Simulation summary

Compound; Space group; Functional; Formation energy [eV/atom]
IrNb6Sn; Pm-3; PET-MAD-S 1.6 (machine-learned potential); -0.3
In5GaAs3PSb2; P1; DFT (PBEsol); -0.1